{"compound": "tetragonal RhSbO4", "space_group": "#109", "method": "r2SCAN", "Rh-projected ⟨ωph⟩ [cm^-1]": 263, "Sb-projected ⟨ωph⟩ [cm^-1]": 236, "O-projected ⟨ωph⟩ [cm^-1]": 489}
{"compound": "orthorhombic ScWO4", "space_group": "#65", "method": "r²SCAN+U", "percent change in lattice parameter a per 1% change in volume": 0.34, "percentage b-axis strain at 1% volumetric strain": 0.46, "percentage change in lattice constant c for a volume change of 1%": 0.20}
{"compound": "NiAs-type PtSb", "space_group": "P63/mmc", "method": "r2SCAN", "(1/ρ)(dρ/dT) at 300 K [% per K]": 0.34, "ρ(77 K) [μΩ cm]": 4.0, "resistivity of a 8 nm nanowire along the most favorable of the three axes at 300 K [μΩ cm]": 32, "current-weighted carrier mean free path ℓ (300 K) [nm]": 6.6, "Drude lifetime τD at T = 300 K [fs]": 6.3, "Wiedemann–Franz estimate of κe at T = 300 K [W/mK]": 40}
{"compound": "Cs2Zr(IO3)6", "space_group": "R-3", "system": "Zr 3d core level, reference: zirconium, in space group 194", "method": "r2SCAN", "electron binding energy with the valence band edge Ev taken as zero [eV]": 180.14, "core-level shift [eV]": 1.34, "initial-state CLS [eV]": -0.85, "core-hole screening contribution to the binding energy shift [eV]": 2.19}
{"compound": "monoclinic MgMnF4", "space_group": "#14", "method": "r²SCAN+U", "square root of the a-axis mean-square displacement of Mg at 298 K [angstrom]": 0.082, "√⟨u_b²⟩ of Mg at 298 K [angstrom]": 0.086, "Mg c-axis RMS displacement at 298 K [angstrom]": 0.084, "square root of the a-axis mean-square displacement of Mn at 298 K [angstrom]": 0.093, "√⟨u_b²⟩ of Mn at 298 K [angstrom]": 0.092, "Mn c-axis RMS displacement at 298 K [angstrom]": 0.090}
{"compound": "tetragonal CuZn2AlTe4", "space_group": "#121", "system": "conduction electrons", "method": "HSE06 + spin-orbit coupling", "peak thermoelectric power factor per relaxation time at 300 K for a thermopower magnitude of 100 μV/K or more [×10¹⁰ W/(m K² s)]": 3.8, "peak thermoelectric power factor per relaxation time at 600 K for a thermopower magnitude of 100 μV/K or more [×10¹⁰ W/(m K² s)]": 67}
{"compound": "trigonal MoSeS", "space_group": "#164", "system": "T = 300 K", "method": "r²SCAN+rVV10", "κL along a in a single 100 nm grain [W/mK]": 28, "intragranular κ_lat along the b axis (grain size 100 nm) [W/mK]": 28, "c-axis κph within one 100 nm crystallite [W/mK]": 0.66}
{"compound": "trigonal CsCu3O2", "space_group": "#164", "system": "T = 300 K", "method": "r2SCAN", "median group velocity of heat-carrying phonons along the direction of highest thermal conductivity [km s⁻¹]": 1.2, "median τph (heat carriers, highest-κ direction) [ps]": 2.1}
{"compound": "Hg3O2Cl2", "space_group": "P21/c", "system": "holes", "method": "r²SCAN + spin-orbit coupling", "remark": "The undoped crystal's own electrons and holes change the coefficient by 10 μV/K or more up to 10¹⁹ per cm³ at 600 K and up to 10²⁰ at 900 K, and the second set's often at heavier doping and lower temperature too. Those values, of which some even have their sign reversed, hang on the gap, and on giving electrons and holes the same relaxation time. r2SCAN usually makes a gap too narrow. HSE06 gives these bands a gap of 1.29 eV", "thermoelectric power at 300 K and a carrier density of 1e+18 cm⁻³ [μV/K]": 677, "thermoelectric power at 300 K and a carrier density of 1e+19 cm⁻³ [μV/K]": 480, "thermoelectric power at 300 K and a carrier density of 1e+20 cm⁻³ [μV/K]": 286, "thermoelectric power at 300 K and a carrier density of 1e+21 cm⁻³ [μV/K]": 114}
{"compound": "orthorhombic MgNiSiO4", "space_group": "#62", "system": "T = 600 K", "method": "r²SCAN+U", "upper cut-off frequency enclosing 50% of the integrated spectral thermal conductivity κ(ω) for 100 nm grains [cm^-1]": 115, "upper cut-off frequency enclosing 90% of the integrated spectral thermal conductivity κ(ω) for 100 nm grains [cm^-1]": 314}
{"compound": "tetragonal BaCuTeF", "space_group": "#129", "system": "conduction electrons", "method": "HSE06 + spin-orbit coupling", "highest power factor normalised by the relaxation time at 300 K [×10¹⁰ W/(m K² s)]": 3.3, "highest power factor normalised by the relaxation time at 600 K [×10¹⁰ W/(m K² s)]": 8.6, "highest power factor normalised by the relaxation time at 900 K [×10¹⁰ W/(m K² s)]": 14}
{"compound": "tetragonal AgInGeS4", "space_group": "#82", "system": "T = 300 K", "method": "r²SCAN+rVV10", "ω at 50% κph accumulation [cm^-1]": 27, "ω at 90% κph accumulation [cm^-1]": 75}
{"compound": "L10 PdZn", "space_group": "#123", "method": "r2SCAN", "scattering efficiency of the strongest Raman line [×10⁻⁹ per cm per sr]": 0, "total Raman scattering efficiency [×10⁻⁹ per cm per sr]": 0}
{"compound": "Hf2N2S", "space_group": "P-3m1", "method": "r2SCAN", "highest lattice vibrational frequency [cm^-1]": 728, "zone-center wavenumber νLO of the highest longitudinal mode [cm^-1]": 696, "average phonon frequency [cm^-1]": 333, "Debye temperature from the mean phonon frequency [K]": 640, "max. phononic bandgap width [cm^-1]": 79, "ZPVE [meV/atom]": 62.0}
{"compound": "monoclinic Mg3MnS4", "space_group": "#13", "system": "T = 600 K", "method": "r2SCAN", "κL along a [W/mK]": 2.9, "LTC along the b-axis [W/mK]": 2.9, "lattice part of the thermal conductivity along c [W/mK]": 2.9}
{"compound": "Ba2HfO4", "space_group": "Pbam", "system": "holes", "method": "HSE06 + spin-orbit coupling", "thermoelectric power at 600 K and a carrier density of 1e+18 cm⁻³ [μV/K]": 785, "thermoelectric power at 600 K and a carrier density of 1e+19 cm⁻³ [μV/K]": 586, "thermoelectric power at 600 K and a carrier density of 1e+20 cm⁻³ [μV/K]": 389, "thermoelectric power at 600 K and a carrier density of 1e+21 cm⁻³ [μV/K]": 197}